First-principles data

r2SCAN ΔSCF predicts that an Al atom (bonded to 6 O at 1.85 to 2.09 Å; 3.0 Å into the amorphous Al2O3 from the electrode's outer plane) in a stack of pair of Mo(110) electrodes separated by amorphous Al2O3 (remark: atoms' shifts narrowly missed their lab check; one small model of the interface; the stack has a lower, rebuilt form; the shift's zero is unsure by a few tenths of an eV; the frozen core made Al's shifts 12% off in test molecules) has an Al 2p binding energy shift relative to the average in amorphous Al2O3 at 3 to 5.5 Å from the metal of -0.26 eV.
LAK ΔSCF on r2SCAN geometries predicts that an Al atom (bonded to 1 O at 1.86 Å and 7 Ti at 2.79 to 3.07 Å; bonded to the added O; in the electrode's outer plane) at interstitial O (1.9 Å into the monoclinic HfO2(001) from the electrode's outer plane) in a stack of monoclinic HfO2(001) sandwiched between Ti3AlC(001) electrodes (remark: atoms' shifts narrowly missed their lab check; one small model of the interface; the stack's own moments are left out; the frozen core made Al's shifts 12% off in test molecules) has an Al 2p binding energy shift with respect to the average peak position within the electrode without the defect of 0.77 eV.
PBEsol ΔSCF on HSE06 geometries predicts that an Al atom (bonded to 1 H at 1.61 Å and 3 O at 1.71 to 1.80 Å; bonded to the added H; 4.3 Å into the amorphous Al2O3 from the interface at the Ga face (0001) of GaN) at interstitial H (charge -1; 3.3 Å into the amorphous Al2O3 from the interface at the Ga face (0001) of GaN) in a stack of Al2O3 on GaN(0001) (remark: atoms' shifts narrowly missed their lab check; one small model of the interface; the glass has partly ordered; includes a wider rearrangement of the stack; the frozen core made Al's shifts 12% off in test molecules) has a ΔEB(Al 2p) relative to the same atom in the defect-free system of -0.53 eV, an initial-state term of ΔEB(Al 2p) relative to the same atom in the defect-free model of -0.38 eV and a ΔEB^final(Al 2p), screening term only, vs. the same atom without the defect of -0.15 eV.